Simulation summary

Within DFT (LDA), orthorhombic Co3P4 in Immm, #71 is found to have a calculated Eg of 0.0 eV.
monoclinic C18H8N4Te2 in C2/m, #12 (-1% biaxial strain in the (001) plane) was studied in HISS, where its calculated Eg equals 0.0 eV.
Within r2SCAN+D3(BJ), Sr2CdGeN in P21/m (-1% biaxial strain in the (001) plane) is found to have a calculated Eg of 0.0 eV.
Within evGW@r2SCAN, monoclinic Si4AsN3O2 in Cc, #9 (P1 order with 31% unlike pairs) is found to have a calculated Eg of 5.3 eV.
Within DFT (LDA), Mg2CuInSe4 in P1 (P1 order with 54% unlike pairs) is found to have a calculated Eg of 0.0 eV.
Within DFT-HSE06, rhombohedral Rb2CaSe2O8 in R-3m, #166 is found to have a calculated Eg of 6.0 eV.
Within LAK, monoclinic Ag4Ge2S4TeSe in Cm, #8 (-2% biaxial strain in the (001) plane) is found to have a calculated Eg of 1.0 eV.
L12 PtNi3 in Pm-3m (-1% biaxial strain in the (111) plane) was studied in PBEsol+DMFT, where its calculated Eg equals 0.0 eV.